{"compound": "CaCd2P2", "space_group": "P-3m1", "method": "HSE06", "assured hole Fermi surface complexity factor (HSE06)": 1.3, "assured valence-band density of states effective mass at the HSE06 level [m_e]": 0.69, "smallest HSE06 direct gap between the first and second conduction bands near the band edge (up to 5 eV) [eV]": 0.19, "heavier-carrier mean m* from HSE06 [m_e]": 0.57}
{"compound": "rhombohedral Tl2BaS2", "space_group": "R-3m, no. 166", "system": "carriers: holes", "method": "a calculation of masses (PBEsol's bands fitted to HSE06's, with spin-orbit coupling)", "assured hole Fermi surface complexity factor (HSE06)": 0.9, "HSE06 minimum direct VB1–VB2 splitting near the VBM [eV]": 1.23}